Simulation summary

TaN (P-62m), Sc migration by the vacancy mechanism, on Ta's site, paired with a vacancy of Ta; PBEsol on r2SCAN geometries (remark: not checked against measurements; may not be converged with the cell's size); solute–vacancy binding energy (positive = attractive): -0.34 eV
initially adsorbate-free W(110) slab with O added at an areal density of 4.7 nm⁻², recoil ejection of WO from the surface, outward-normal kick to the whole WO group incl. shared ligands, 10 W-W, 1 W-O and 2 O-W bonds to the surface, W 1.15 Å below the highest atom, 0.85 nm² cell, 0 K; r2SCAN molecular dynamics (remark: not checked against measurements); estimated outward translational energy of the desorbed W atom after a recoil of 16.07 eV: 1.36 eV; estimated outward translational energy of the desorbed W atom after a recoil of 17 eV: 3.13 eV; estimated outward translational energy of the desorbed W atom after a recoil of 19.02 eV: 5.24 eV
(Y, Mo) co-doped TiO2 in the α-PbO2 structure (2 Y and 1 Mo on Ti sites per 16 f.u.), lowest-energy configuration found, zero stress, space group P1; r2SCAN+rVV10 (remark: not checked against measurements; the α-PbO2-type cell is partly reconstructed; the α-PbO2-type cell's phonons weren't tested); average length of the bonds to yttrium: 2.259 Å; effective coordination number (ECoN) of Y: 6.4; average length of the bonds to titanium: 1.937 Å; effective coordination number (ECoN) of Ti: 5.3; average length of the bonds to molybdenum: 1.845 Å; effective coordination number (ECoN) of Mo: 4.7
amorphous In-Ga-Zn oxide (In:Ga:Zn = 2:1:2), Ga atom (bonded to 4 O; 3.81 Å from the defect) at an O vacancy with one H 2.2 Å away (charge -1; as H on metal; the missing O was bonded to 2 In and 1 Zn; the metals nearest to the vacant site are Zn at 1.7 Å, In at 2.0 Å, In at 2.4 Å, Zn at 2.9 Å and Ga at 3.5 Å); r²SCAN (remark: not checked against measurements; a learned potential made the glass; metals trap two of the electrons, and in HSE06 such forms are almost never as stable as charge +1; without the cell's charged background, about 0.2 eV higher per unit of positive charge; with the core hole its sign may differ); Ga 1s binding energy shift without final-state effects, relative to the Ga average in the defect-free film: 0.06 eV; initial-state Ga 1s core-level shift (CLS) from the same atom's binding energy in the pristine structure: 0.15 eV
the reaction Al(Me-amd)I2* → Al(Me-amd)I* + I* on Al-terminated NiAl(100), Me-amd: N,N'-dimethylacetamidinate; r2SCAN+rVV10//rev-vdW-DF2 (remark: this method puts whole depositions too far uphill; a bond is so stretched that an adsorbate may be little more than its pieces); reaction energy for separately adsorbed reactants and products: -0.39 eV
amorphous SiO2 with one added W atom, +1 charge state, average over supercells; r²SCAN (remark: a learned potential made the glass); Bader net charge qB of W at the initial site of the migration path: 1.42 e; total magnetic moment in the initial state of migration: 2 μB; first-neighbor distance of W at the starting point of the migration path: 1.88 Å; deformation energy of the glass, initial site of the hop: 8.01 eV
orthorhombic TiSi (titanium monosilicide) (Pnma, no. 62), Ar hopping between interstitial positions; r2SCAN+rVV10 on rescaled r2SCAN geometries (remark: not checked against measurements; the small cell strains the interstitial, raising its energy; the small cell strains the saddle, raising its energy; the barrier for three-dimensional diffusion is at rougher settings; one hop wasn't confirmed by a DFT saddle, so a barrier may be higher); migration energy for three-dimensional diffusion excluding zero-point energy: 2.08 eV; activation energy for three-dimensional migration including r2SCAN zero-point energy: 2.08 eV
In-Ga-Zn oxide (amorphous, 3:2:1 metal atomic ratio), O atom (bonded to 4 In and 1 Zn at 2.20 to 2.40 Å), no defects, quench #3; r2SCAN with semicore states (remark: such values missed their lab check; a learned potential made the glass); nuclear quadrupole coupling constant C_Q of ¹⁷O: -1.72 MHz
Mg_2 cluster on the clean TaC(100) surface, lowest-energy geometry found, no chemical reaction with the support; PBEsol (remark: the same calculation in r2SCAN+rVV10 missed its lab check); binding energy per atom relative to isolated adatoms (positive = bound): 0.32 eV; dissociation energy for loss of one atom as an isolated adatom: 0.64 eV; formation energy per metal atom (reference: bulk metal): 0.18 eV; cluster binding energy per atom with respect to atoms in vacuum (> 0 if bound): 1.53 eV
In-Ga-Zn oxide (amorphous, 2:1:3 metal atomic ratio), O atom (bonded to 1 In, 1 Ga and 1 Zn; 3.25 Å from the defect) at interstitial H (charge -1; as H on metal; nearest metals Zn at 1.6 Å, In at 1.9 Å, Zn at 2.4 Å, Zn at 2.5 Å and Ga at 2.9 Å); r²SCAN (remark: such values missed their lab check; a learned potential made the glass; usually not the lowest form at this charge); nuclear quadrupole coupling constant C_Q of ¹⁷O: 5.23 MHz; quadrupolar asymmetry parameter ηQ: 0.18
reaction SiH2Cl2* → SiHCl2* + H* on Si-terminated IrSi(011) (axes b < a < c) precovered with 2.5 CH2CHCH2 per nm², A = 1.57 nm²; harmonic transition-state theory on RPBE//rev-vdW-DF2 (remark: the reactant is unbound in this method, so this means little); log10 of the forward rate coefficient in s⁻¹ at 200 °C: -2.3; log10 of the forward rate coefficient in s⁻¹ at 300 °C: 0.2; log10 of the forward rate coefficient in s⁻¹ at 400 °C: 1.9
ZrO2(-111) (monoclinic, clean surface), surface Zr atom (bonded to 6 O, and to O of the adsorbate; 1.4 Å below the adsorbate-free surface's top heavy atom; one of 3 alike) beside intact adsorbed dicobalt hexacarbonyl tert-butylacetylene, θ = 0.75 nm⁻²; PBEsol ΔSCF on r2SCAN+rVV10 geometries (remark: its lab check passed, but had no case like this; at best metastable, as a reacted form is lower; less sure, as electrons probably drifted into a level that the hole pulls down; less sure for a transition metal in a compound); ΔEB(Zr 3d5/2) relative to the substrate line: 0.04 eV
first intermediate in the aqueous cleavage of the Ge-Si bond of GeH2(OH)-SiH3 (a cluster model of SiGe) by F⁻ with NH4⁺, 3 further explicit waters, etchant at 1 mol/L, its parts already together, associative path; at this point: adduct; B3LYP-D4/C-PCM; internuclear distance of the scissile Ge–Si bond to the leaving group: 2.385 Å; germanium–fluorine distance in the new bond: 2.389 Å; ∠(new bond, bond to LG): 77 deg
bare (111)-oriented gold surface, adsorbed product of the step AlMe3 → AlMe2* + Me*, θ = 0.86 nm⁻²; r2SCAN on r2SCAN+rVV10 geometries (remark: the real surface's full reconstruction is left out; the product may have lower forms); work function with the adsorbate present: 4.89 eV
p(2×2)-reconstructed Ge(100) slab (initially adsorbate-free, tilted dimers) with HF added at an areal density of 0.8 nm⁻², recoil ejection of H from the surface, H atom 0.14 Å below the topmost atom, with 1 H-Ge bond to the surface, recoil along the outward surface normal, 1.28 nm² cell, 0 K; PBEsol on r2SCAN geometries (remark: the same calculation in r2SCAN missed its lab check on differences between elements' cohesive energies); unrelaxed binding energy of H (cost of removal as a neutral atom, all atoms fixed): 3.09 eV
amorphous SiO2 surface model (OH coverage = 4.1 nm⁻²), band of the O-H stretch of hydrogen-bonded OH bonded to Si (the 3rd highest in wavenumber of 3 such; one mode per cell) at the reacting site after the step O-H* + SiMe3(OEt) → O-SiMe2(OEt)* + CH4, simulation cell of 1.5 nm²; rev-vdW-DF2 (remark: one small patch, and a learned potential made the glass; the product may have lower forms); average length of the stretching bonds: 1.004 Å